First-principles data

With HSE06 on r2SCAN geometries, we obtain for an O atom (bonded to 3 Ga; 2.77 Å from the defect) at interstitial H (charge -1; as H on metal; nearest metals Ga at 1.6 Å, In at 2.3 Å, Ga at 3.0 Å, In at 3.1 Å and Ga at 3.2 Å) in amorphous In-Ga mixed oxide with a molar In-to-Ga ratio of 1:5 (remark: such values missed their lab check; a learned potential made the glass; usually not the lowest form at this charge) a nuclear quadrupole coupling constant C_Q of ¹⁷O of 3.71 MHz.